Simulation summary

Within PBE+D3(BJ), I-AuBr (ε<sub>biax</sub> = +2% in the (110) plane, all other strains zero) is found to have a calculated band gap of 2.0 eV.